First-principles data

Compound & Case & Functional & Result \\
\hline
gaseous BaMe2 & name: dimethylbarium & ωB97X-D3(BJ) & charge on the Ba atom from Hirshfeld population analysis (HPA) 0.94 e; net Hirshfeld charge of each methyl (CH3) ligand -0.47 e \\
gaseous BaBr & name: barium monobromide & ωB97X-D3(BJ) & charge on the Ba atom from Hirshfeld population analysis (HPA) 0.43 e; charge on the Br atom from Hirshfeld population analysis (HPA) -0.43 e; unpaired spin population on barium from Hirshfeld analysis 0.98; unpaired spin population on bromine from Hirshfeld analysis 0.02 \\